When a free-standing (001) film of 6 cation layers cut from polar orthorhombic (Pca21) ZrO2 (polar axis c, 1×2 cell, with 2 × (OH⁻ added on the positive face and H⁺ added on the negative face), doped with 2 Sm for Zr and 1 O vacancy per 53 Å² cell, dopants in the outermost cation layer at the polarization's negative face) is calculated with LDA on r²SCAN+rVV10 geometries (remark: not checked against measurements), the E$_{sol}$, Sm from bixbyite Sm$_{2}$O$_{3}$, monoclinic ZrO$_{2}$ given off is -0.672 eV per Sm. We ran PBEsol on r²SCAN+rVV10 geometries on a free-standing rutile (P42/mnm) TiO$_{2}$(110) slab with 6 cation layers (2×1 supercell, non-passivated, 2 Sm_Ti and 1 V_O in each 38 Å² cell, dopants placed in the interior (middle) layers) (remark: not checked against measurements) and found that its solution energy (taking up bixbyite Sm2O3 and giving off rutile TiO2) is 0.571 eV per Sm and its unsigned change in vacuum-level step relative to the undoped film is 0.45 eV. When a free-standing (001) film of 6 cation layers cut from polar orthorhombic (Pca21) Hf0.5Zr0.5O2 (polar axis c, Hf and Zr in alternate planes, 1×2 cell, with 2 × (OH⁻ added on the positive face and H⁺ added on the negative face), doped with 2 Sm for Hf and 1 O vacancy per 53 Å² cell, dopants in the middle layers) is calculated with r²SCAN+rVV10 (remark: not checked against measurements; the doped film is only metastable; includes a rearrangement of a face), the E$_{sol}$, Sm from bixbyite Sm$_{2}$O$_{3}$, monoclinic HfO$_{2}$ given off is -0.042 eV per Sm.